amorphous SiO₂ with a surface OH density of 4.1 nm⁻², band of the Si-O stretch of OH bonded to Si (mixed with the bend of OH bonded to Si; motion of the slab's own bonds; the higher in wavenumber of 2 such; one mode per cell) at the reacting site after the step O-H* + HfCl4 → O-HfCl3* + HCl, 1.5 nm² cell / r2SCAN+rVV10 (remark: not checked against measurements; one small patch, and a learned potential made the glass; the product may have lower forms) / IR band intensity per simulation cell (electric field along the surface normal): 0.3 km/mol
amorphous In-Ga-Zn oxide (In:Ga:Zn = 2:1:3), Zn atom (bonded to 5 O; 2.26 Å from the defect) at interstitial H (charge +1; as a hydroxyl; nearest metals Zn at 2.3 Å, Zn at 2.4 Å, Ga at 2.5 Å, In at 2.9 Å and In at 2.9 Å) / r2SCAN (remark: not checked against measurements; a learned potential made the glass; without the cell's charged background, about 0.2 eV higher per unit of positive charge; with the core hole its sign may differ) / initial-state ΔBE(Zn 1s) vs. the Zn mean in the defect-free film: 0.03 eV / initial-state zinc 1s core-electron binding energy minus that of the same atom without the defect: -0.06 eV
amorphous In-Ga-Zn-O (In:Ga:Zn = 4:2:3), Zn atom (bonded to 5 O; 3.73 Å from the defect) at interstitial H (charge +1; as a hydroxyl; nearest metals Zn at 2.3 Å, In at 2.6 Å, In at 2.6 Å, Zn at 2.6 Å and In at 3.0 Å) / LAK on r2SCAN geometries (remark: such values missed their lab check; a learned potential made the glass; the structure isn't a minimum in HSE06; includes a lasting rearrangement of the glass) / ⁶⁷Zn NMR quadrupolar coupling parameter C_Q: -14.3 MHz
ZnO (space group P6_3mc) doped with 8.8×10²⁰ cm⁻³ of Ga replacing 2.08% of the Zn atoms, periodic array of neutral dopants, at the undoped r2SCAN lattice, no spin-orbit coupling / TASK on r2SCAN geometries (remark: not checked against measurements) / cell volume times rms matrix element of the dopant potential between conduction states separated by 0.60 Å⁻¹ and lying 1.05 eV from the band edge: 49 eV Å³
low-density non-crystalline InGaZnO₄ (mass density 5.53 g/cm³), O atom (bonded to 1 In, 1 Ga and 2 Zn; 2.69 Å from the defect) at an O vacancy (charge +2; the missing O was bonded to 1 In, 1 Ga and 1 Zn; nearest metals Ga at 1.8 Å, Zn at 1.8 Å, In at 2.2 Å, Zn at 2.8 Å and Zn at 3.3 Å) / r2SCAN (remark: such values missed their lab check; a learned potential made the glass) / ¹⁷O NMR quadrupolar coupling parameter C_Q: -3.09 MHz / electric field gradient asymmetry parameter: 0.81
the reaction Rh(acac)(CO)2* → Rh(CO)2* + acac* on Rh(111), acac: acetylacetonate / harmonic transition-state theory on optB88-vdW//rev-vdW-DF2 (remark: the same calculation in rev-vdW-DF2 missed its lab check on barriers; the barrier may be too low, as DFT didn't follow the whole path; DFT didn't follow the whole path) / log₁₀ of the forward rate constant k_f (s⁻¹) at 200 °C: 3.1 / log₁₀ of the forward rate constant k_f (s⁻¹) at 300 °C: 4.9 / log₁₀ of the forward rate constant k_f (s⁻¹) at 400 °C: 6.2 / log10 k_b (s⁻¹ per site, unit coverages) at 300 °C: 8.4 / log10 of the reaction probability per incident gas molecule at 300 °C: 0.0
heavily aluminum-doped ZnO (P63mc, 6.25% of the zinc replaced, 2.6×10²¹ dopant atoms/cm³), periodic array of neutral dopants, at the undoped r2SCAN lattice / r2SCAN (remark: not checked against measurements) / Δ_SOC(E_F − E_C) for the undoped host with rigid bands at the same electron concentration n: 0.000 eV
FeB-type ZrSi, r2SCAN structure, axes b < c < a / r2SCAN + Boltzmann transport with a constant mean free path (remark: this method missed its lab check; a component's sign depends on the scattering that is assumed; the bands' parts of the mean Hall coefficient nearly cancel, so unequal scattering could change even its sign) / weak-field ordinary Hall coefficient at 295 K with the magnetic field along the a axis: -6.08 ×10⁻¹⁰ m³/C / ordinary Hall coefficient for B ∥ b and ω_cτ ≪ 1 at 295 K (R_H < 0 for electrons): -21.6 ×10⁻¹⁰ m³/C / ordinary Hall coefficient R_0 in the low-field limit (T = 295 K, H ∥ c, negative for electrons): 0.614 ×10⁻¹⁰ m³/C / orientation-averaged normal Hall coefficient at 295 K (low field, negative for n-type conduction): -9.03 ×10⁻¹⁰ m³/C
reaction Al(Me-amd)(CH3)2* → Al(Me-amd)(CH3)* + CH3* on Ru(10-11), Me-amd: N,N'-dimethylacetamidinate / r2SCAN+rVV10//rev-vdW-DF2 (remark: the same calculation in rev-vdW-DF2 missed its lab check; the saddle is mainly another motion than the bond's breaking) / E_TS − E_IS, with the adsorbed reactant as initial state: 0.06 eV / transition-state energy referenced to the vapour-phase reactant: -3.56 eV
a Si dangling bond (backed by three Si) near the interface of Si2N2O on Si(001), 1.0 Å into the Si from interface 2, total charge 0, reaction: Si-H → bare Si + H in a nearby bond / r2SCAN + transition-state theory with a kT/h prefactor (remark: one path at one site in one model; the same calculation in HSE06 missed its lab check) / base-10 logarithm of the zero-point-corrected forward rate in s⁻¹ at 125 °C: -16.0 / base-10 logarithm of the zero-point-corrected forward rate in s⁻¹ at 400 °C: -3.9 / log10 of the backward rate constant in s⁻¹, including ZPE correction, at 125 °C: 6.9 / log10 of the backward rate constant in s⁻¹, including ZPE correction, at 400 °C: 9.6
adsorbed SiF₂I on Si-terminated TaSi₂(10-12) / r2SCAN+rVV10//rev-vdW-DF2 (remark: the same calculation in rev-vdW-DF2 missed its lab check) / formation energy w.r.t. HF(g) + SiH₄(g) + HI(g) + H₂(g): -4.35 eV
surface-bound SiH₃I on silicon-terminated tetragonal WSi₂(112) / detailed balance with unit sticking on rev-vdW-DF2 (remark: this method missed its lab check on binding energies) / log10(k_d/s⁻¹) for desorption at 200 °C: 10.9 / log10(k_d/s⁻¹) for desorption at 300 °C: 11.6 / log10(k_d/s⁻¹) for desorption at 400 °C: 12.1
Si(110) slab with H atoms on the remaining surface sites, band of the bend of SiH bonded to three Si (4 modes per cell) at the reacting site before the step SiH3* → SiH* + H2(g) (at two bonded surface atoms (Ge-SiH3 and Ge-H)), 1.3 nm² cell / r2SCAN+rVV10 / intensity-weighted centroid of the harmonic frequencies: 629 cm^-1 / harmonic wavenumber with deuterium substituted for hydrogen: 470 cm^-1
the gas-phase silylation MoO2F2 + SiH2Cl2 → MoO2(SiHCl2)F + HF / PW6B95-D3(BJ)//ωB97X-D3(BJ) (remark: not checked against measurements) / activation enthalpy at 298 K relative to the separated reactants on the singlet surface: 170.7 kJ mol⁻¹
WO3 (space group P21/c), C on O's site, on the 4e site with 2 W neighbours at a mean 1.97 Å / r2SCAN / Bader charge on C for defect charge state q = +6: 2.41 e / Bader charge on C for defect charge state q = +5: 2.41 e
polar orthorhombic HfO₂ (space group 29) with cation-site Sr at 3.12% and compensating O vacancies on 1.56% of the O sublattice, stress-free, one quasi-random Hf31SrO63 cell / r2SCAN (remark: not checked against measurements) / lattice constant a: 5.259 Å / b: 5.035 Å / c-axis lattice constant: 5.083 Å
gas-phase ion-pair formation e⁻ + Ag(allyl) → Ag⁺ + allyl⁻ + e⁻ / CCSD(T)//ωB97X-D3(BJ) (remark: not checked against measurements) / thermochemical threshold at 0 K: 8.41 eV
model native oxide of Cu: Cu₂O(100), bridging OH coverage 5.6 per nm², dichlorobis(cyclopentadienyl)hafnium adsorbed, 1.43 nm² cell / transition-state theory on optB88-vdW//r2SCAN+rVV10 (remark: not checked against measurements) / Arrhenius E_a for molecular desorption at 250 °C: 1.09 eV / log10 of the first-order rate constant for molecular desorption in s⁻¹ at 150 °C: 5.5 / log10 of the first-order rate constant for molecular desorption in s⁻¹ at 250 °C: 8.0 / log10 of the first-order rate constant for molecular desorption in s⁻¹ at 350 °C: 9.7 / log10 of the first-order rate constant for molecular desorption in s⁻¹ at 450 °C: 10.9
alpha-Al2O3 (space group R-3c), Sn on Al's site, in its lowest form at each charge / DD-r2SCAN (remark: not checked against measurements) / relaxation volume at charge -1, Fermi level at the top of the valence band: 16.5 Å^3 / relaxation volume ΔV_rel of the -1 charge state, Fermi energy at the conduction band edge: 8.4 Å^3 / strain derivative of the defect formation energy, dE_f/dε, for biaxial tension in the (001) plane, q = -1, E_F at the VBM: -678 meV/% / strain sensitivity of the charged-state formation energy at the VBM, q = -1, uniaxial tensile stress along [100], signed per unit tensile strain: -239 meV/%
gas-phase reaction CdI2 → CdI + I / a collision-limit estimate on CCSD(T)//PBE0-D3(BJ) (remark: not checked against measurements) / maximum possible log10 k∞ at 200 °C, k∞ in s⁻¹: -13.6 / maximum possible log10 k∞ at 300 °C, k∞ in s⁻¹: -8.2 / maximum possible log10 k∞ at 400 °C, k∞ in s⁻¹: -4.4
CHCHC(O)CHCHCCH_ads on molybdenum (110) / rev-vdW-DF2 / net charge of the adsorbed species by Bader analysis: -2.80 e / Δφ on adsorption at 1.12 nm² per adsorbate: -0.60 eV / highest harmonic wavenumber of the adsorbate: 3068 cm^-1
CH₂C(O)O_ads on copper (111) / rev-vdW-DF2 / shortest adsorbate-to-substrate C–Cu bond distance: 2.13 Å / shortest adsorbate-to-substrate O–Cu bond distance: 2.01 Å / C–H bond length in the adsorbate: 1.09 Å / r(C–C) within the adsorbate: 1.44 Å / maximum C-O bond length within the adsorbate: 1.33 Å
Cl on Sb's site in free-standing monolayer antimonene (buckled honeycomb) / r2SCAN+rVV10 / favored charge state with the Fermi energy at the gap centre: 0.00 e
In1 P1 (space group F-43m), Sn substituting for P at an intrinsic stacking fault (ISF) on (111), charge -1, relative to its site in the bulk on the polar fault's lower-energy side / PBEsol on rescaled r2SCAN geometries (VASP) (remark: not checked against measurements; uncertain by about 0.005 eV from the potential step across the fault) / site energy E_site in hexagonal (ABA) stacking at a distance of 0.4 Å from the central plane of the fault in the anion-face direction: 0.018 eV / site energy ΔE in a hexagonal (h) stacking environment, 3.0 Å from the centre of the planar defect towards the cation-terminated face: 0.028 eV / site energy E_site in cubic (ABC) stacking at a distance of 3.9 Å from the central plane of the fault in the anion-face direction: 0.007 eV